Crystal & System & Method & Remark & Result \\
\hline
(0001) surface of wurtzite CoO bearing 5.7 bridging OH groups per square nanometre, representing cobalt native oxide & reaction Hf(NO3)4 → Hf(NO3)3* + NO3*, 1.40 nm² slab cell, gas phase at 10 Pa & transition-state theory on optB88-vdW//r2SCAN+rVV10 & r2SCAN+rVV10 missed its lab check on sticking probabilities; a lower path may exist; includes a rearrangement of the surface; the adsorbed molecule has a nearly broken bond; the product can fall back, so it assumes a further step that takes 1 s; this method nearly closes the oxide's gap & log10(r$_{net}$ / s⁻¹) per site at 150 °C, competing reactions neglected 1.4; log10(r$_{net}$ / s⁻¹) per site at 250 °C, competing reactions neglected 2.5; log10(r$_{net}$ / s⁻¹) per site at 350 °C, competing reactions neglected 2.2; log10(r$_{net}$ / s⁻¹) per site at 450 °C, competing reactions neglected 1.9 \\
hydroxylated monoclinic HfO2(-111), with 2.3 terminal OH and 2.3 bridging OH per nm² & reaction O-H* + MoCl5 → O-MoCl4* + HCl at a full inhibitor layer of (dimethylamino)trimethylsilane (bound by SiMe3(NMe2) + H* → SiC3H9* + C2H7N; 3.1 per nm²), less one molecule per cell,, 1.31 nm² cell, gas at 10 Pa & transition-state theory on optB88-vdW//r2SCAN+rVV10 & not checked against measurements; from a constrained structure, not a true saddle; the reference layer relaxed to a lower form; with estimated vibrations & log10(r$_{net}$ / s⁻¹) per site at 250 °C, competing reactions neglected 3.9; log10(r$_{net}$ / s⁻¹) per site at 400 °C, competing reactions neglected 3.4; log10(r$_{net}$ / s⁻¹) per site at 550 °C, competing reactions neglected 3.1 \\